First-principles data

We ran r2SCAN + SOC on Co3Rh2Ir4 (C2/m) and found that its μ_orb of Rh (spins ∥ [1 0 0.53]) is 0.024 Bohr magnetons and its orbital magnetic moment of rhodium with spins along the b axis is 0.027 Bohr magnetons.

We ran r2SCAN + SOC on NbCo4Ga3 (R-3m) and found that its μ_orb of Nb (spins ∥ a) is 0.004 Bohr magnetons.

We ran r2SCAN + SOC on Ni2Se3 (R-3c) and found that its μ_orb of Ni (spins ∥ a) is 0.027 Bohr magnetons, its μ_orb of Se (spins ∥ a) is -0.002 Bohr magnetons, its μ_orb of Ni (spins ∥ [0.50 1 0.16]) is 0.023 Bohr magnetons and its μ_orb of Se (spins ∥ [0.50 1 0.16]) is 0.001 Bohr magnetons.

We ran r2SCAN + SOC on Hf4FeNi (I422) and found that its μ_orb of Hf (spins ∥ c) is -0.020 Bohr magnetons, its Hf orbital moment for magnetization along [110] is -0.009 Bohr magnetons, its Fe orbital moment for magnetization along [110] is 0.011 Bohr magnetons and its Ni orbital moment for magnetization along [110] is 0.010 Bohr magnetons.